Crystal, Space group, Case, Functional, Remark, Result
HfB₂(101̄0) surface, "P6/mmm, hexagonal", "AlB₂-type structure, 16.3 Å slab relaxed in a 1×1 surface cell, cleaved between planes 0.91 Å apart, Hf-terminated on one side and B-terminated on the other, on the B-terminated face, for the topmost B atom", r²SCAN, r2SCAN probably overstates the clean faces' magnetism, out-of-plane displacement Δz from the bulk site (positive outward) -0.29 angstrom; in-plane shift Δr_∥ from the bulk lattice site 0.00 angstrom; Bader charge -0.77 e; shortest B-B interatomic distance 1.656 angstrom
Co, "Fm3̄m, cubic", "[011]-oriented step edge on the (100) face, vicinal (11 1̄ 1), 13.5 Å terraces, step height 1 ML, no reconstruction, Co site with CN = 10 for r_cut = 2.94 Å", PBEsol, -, displacement Δz from the ideal bulk site along the outward normal of the vicinal surface 0.03 angstrom; mean bond strain with respect to the bulk crystal -0.3 %; centre of the occupied d band (ε_d − E_F) -2.16 eV; site-resolved magnetic moment 1.69 μ_B